r2SCAN with semicore states run on a-InGaZnO4 at a low density of 5.24 g/cm³, O atom (bonded to 1 In and 2 Zn at 1.88 to 2.03 Å), quenched structure 7, no defects (remark: such values missed their lab check; a learned potential made the glass) finished: NQCC C_Q for ¹⁷O = 5.25 MHz